## amorphous As<sub>43</sub>S<sub>57</sub>
r²SCAN+rVV10 results
remark: a learned potential made the glass
c<sub>v</sub> (harmonic, 100 K): 0.278 kJ/(kg K)
c<sub>v</sub> (harmonic, 150 K): 0.356 kJ/(kg K)
c<sub>v</sub> (harmonic, 200 K): 0.403 kJ/(kg K)
c<sub>v</sub> (harmonic, 250 K): 0.431 kJ/(kg K)
c<sub>v</sub> (harmonic, 300 K): 0.448 kJ/(kg K)
c<sub>v</sub> (harmonic, 400 K): 0.467 kJ/(kg K)